{"compound": "LuGa2AlO6", "space_group": "R3", "system": "R3 order with 54% unlike pairs", "method": "SevenNet-l3i5 (machine-learned potential)", "ΔE relative to the R3 ordered structure (46% unlike pairs) [meV atom⁻¹]": -1.893}